Computed values

formula & space group & system & functional & remark & result \\
\hline
orthorhombic BiBa$_{4}$TeO & Cmcm & - & HSE12s & - & electronic density of states near the Fermi level (within about 0.4 eV) 0.619 states/eV per atom \\
orthorhombic PtPdS$_{4}$ & Fdd2 & - & DFT (PBEsol) & - & electronic density of states near the Fermi level (within about 0.4 eV) 0.525 states/eV per atom \\
trigonal GaZnCuY$_{3}$Mg$_{3}$ & P3 & - & OFR2 & - & electronic density of states near the Fermi level (within about 0.4 eV) 0.743 states/eV per atom \\
Au4In3Sb & Pmm2 & - & r2SCAN meta-GGA & - & electronic density of states near the Fermi level (within about 0.4 eV) 0.334 states/eV per atom \\
tetragonal ordered Mg$_{2.5}$Zn$_{0.5}$Ga$_{2}$ & P4/mmm & v$_\text{Zn}^{0}$, 40-atom cell & DFT (PBEsol) & - & electronic density of states near the Fermi level (within about 0.4 eV) 0.370 states/eV per atom \\
tetragonal Ag$_{4}$Au$_{5}$ & I4/mmm & - & HSE06 hybrid DFT & - & electronic density of states near the Fermi level (within about 0.4 eV) 0.247 states/eV per atom \\
monoclinic Hf$_{3}$S$_{2}$SeTe$_{3}$ & Cm & - & optB88-vdW & - & electronic density of states near the Fermi level (within about 0.4 eV) 0.172 states/eV per atom \\
hexagonal ordered MnAs$_{0.5}$Sb$_{0.5}$ & P$\bar{6}$m2 & Bi$_\text{Sb}$, 25% Bi & HSE06 hybrid DFT & - & electronic density of states near the Fermi level (within about 0.4 eV) 0.333 states/eV per atom; spin polarization around the Fermi energy 4.66 %; net spin magnetisation per cell 29.41 Bohr magnetons; highest spin moment of any atom 3.885 Bohr magnetons \\
cubic ScY$_{3}$O & Pm$\bar{3}$m & - & DFT (PBEsol) & - & electronic density of states near the Fermi level (within about 0.4 eV) 1.123 states/eV per atom \\
CrMo3C2N2 & P3m1 & - & TASK & - & electronic density of states near the Fermi level (within about 0.4 eV) 0.349 states/eV per atom \\
tetragonal Zn$_{11}$Sr & I4$_{1}$/amd & Cd$_\text{Zn}$ (site 1 of 3), 1 in 22 & r2SCAN meta-GGA & - & electronic density of states near the Fermi level (within about 0.4 eV) 0.183 states/eV per atom \\
L12 GaFe$_{3}$ & Pm$\bar{3}$m & Ag$_\text{Fe}$, 1 in 24 & HSE06 hybrid DFT & doubtful: the cells may differ in a second way, such as a distortion that only some of them made, so their differences needn't come from the stated change & electronic density of states near the Fermi level (within about 0.4 eV) 0.388 states/eV per atom; spin polarization around the Fermi energy -27.50 %; net spin magnetisation per cell 65.47 Bohr magnetons; highest spin moment of any atom 3.111 Bohr magnetons \\
trigonal Sc$_{3}$Sb$_{2}$S & P$\bar{3}$m1 & - & r²SCAN+rVV10 & - & electronic density of states near the Fermi level (within about 0.4 eV) 0.343 states/eV per atom \\
hexagonal CuPtNb & P$\bar{6}$m2 & v$_\text{Nb}^{0}$, 36-atom cell & HSE06 hybrid DFT & - & electronic density of states near the Fermi level (within about 0.4 eV) 0.516 states/eV per atom \\
hexagonal IrBa & P6$_{3}$/mmc & Pd$_\text{Ir}$ (site 1 of 2), 1 in 16 & r2SCAN meta-GGA & - & electronic density of states near the Fermi level (within about 0.4 eV) 1.068 states/eV per atom \\
tetragonal LaB$_{2}$C$_{2}$ & P4/mbm & - & SCAN & - & electronic density of states near the Fermi level (within about 0.4 eV) 0.183 states/eV per atom \\